Computed values

[MS0] Au4 Hf2 Sn4 Zr1 in I-42m, point defect Au(i)⁰, 33-atom simulation cell, with respect to the elemental phases (remark: doubtful: it includes the strain energy of another functional's geometry): formation energy = 0.35 eV
[r²SCAN] Ti4VCrN6 in C2/m, neutral Ti vacancy (site 1 of 2), 24-atom cell (remark: doubtful: the cells may be in different spin or electronic states, so their differences needn't come from the stated change): DOS within ~0.4 eV of EF = 0.317 states/eV per atom, spin polarization near EF = -17.33 %, net spin magnetic moment per cell = 2.241 Bohr magnetons
[r²SCAN] α-quartz germanium dioxide in P3121, (10-11) slab, 13.8 Å thick layer: EA = 6.79 eV
[GGA-PBEsol] Co1 Ge1 Te1 in Pbca, (001) slab, 11.0 Å thick layer: EA = 4.75 eV
[N12] As2 Mg1 Pd7 Te2 in I4/mmm, point defect S(Te), 1 out of 4 (remark: doubtful: it includes the strain energy of another functional's geometry): substitution energy E_sub = 0.98 eV
[r2SCAN+SOC] Po1 Se3 in Im-3m, (001) slab, 17.6 Å thick layer (remark: doubtful): vacuum work function = 5.18 eV
[HSE] Au8 Pd2 Y1 in C2/m, (100) slab, 14.4 Å thick layer (remark: doubtful: it includes the strain energy of another functional's geometry): surface energy = 1.07 J/m^2
[GGA-PBEsol] As4 K7 Nb1 in Pmn21, point defect Vac(K)⁰ (3-fold site), 24-atom simulation cell: net spin magnetic moment per cell = 1 Bohr magnetons, maximum spin magnetic moment on a single atom = 0.119 Bohr magnetons